[r²SCAN] orthorhombic Nb2Cu3 (space group Immm), at the lattice parameters of Nb2Pd3: mean distance to the nearest neighbour = 2.765 Å, mean distance from the Cu site to its 12 nearest neighbours = 2.816 Å
[r2SCAN+rVV10] rhombohedral Ga4SeTe5 (space group R-3m), at the lattice parameters of Sb4SeTe5: mean distance to the nearest neighbour = 2.826 Å, mean distance from the Ga site to its 6 nearest neighbours = 2.908 Å